DFT results

Formula & Symmetry & Method & Imaginary dielectric function ε$_{2}$ (interband only) at 3 eV & Imaginary dielectric function ε$_{2}$ (interband only) at 5 eV \\
\hline
CaCu$_{2}$In$_{2}$ & C2/m & DFT (r2SCAN) & 11 & 5.0 \\
Y$_{3}$Ni$_{3}$Cu & Cmcm & DFT (r2SCAN) & 13 & 5.2 \\